Calculated properties

Crystal & System & Method & Remark & Result \\
\hline
surface-hydroxylated m-HfO$_{2}$($\bar{1}$11) (2.3 OH_t and 2.3 OH_br per nm²) & Br atom (in Br3Hf; bonded to Hf, and to Hf of the surface; Br-Hf 2.75 Å, Br-surface Hf 2.88 Å) of the adsorbed product of the step O-H* + HfBr4 → O-HfBr3* + HBr, surface coverage 0.76 nm⁻² & HSE06 ΔSCF on r²SCAN+rVV10 geometries & not checked against measurements; the product may have lower forms & Br 3d5/2 core-electron binding energy shift (ΔCEBE) relative to Br bound to Hf in an isolated HfBr$_{4}$ molecule -2.45 eV \\
gas-phase dissociative ionization e⁻ + AlMe2Ph → AlMePh⁺ + CH3 + 2 e⁻ & - & B2GP-PLYP-D3(BJ)//ωB97X-D3(BJ) & not checked against measurements & minimum energy thermochemically required for the reaction at 0 K 9.51 eV \\
free-standing (001) slab of polar orthorhombic (Pca21) Hf$_{0.5}$Zr$_{0.5}$O$_{2}$ with 6 cation layers & polar axis c, Hf and Zr in alternate planes, at +1.5% biaxial strain, bare, faces named by its polarization as cut & one-shot HSE06 on r²SCAN+rVV10 orbitals and geometries & not checked against measurements; the film left that phase as it relaxed, and what it became depends on the search; the k-mesh can miss a band edge & IE (positive polar face) 8.33 eV; ionization potential of the negatively polarized surface 8.33 eV; EA of the positively polarized surface 3.11 eV; E$_{vac}$ − E$_{CBM}$ at the negative polar face 3.11 eV; calculated electronic band gap (counting any surface states) 5.22 eV \\
oxygen vacancy in amorphous In–Ga–Zn–O (In:Ga:Zn = 1:1:4) & - & r2SCAN & a learned potential made the glass; not checked against measurements & sample-to-sample standard deviation of the long-range migration barrier out of the deepest site, charge state +2 0.10 eV \\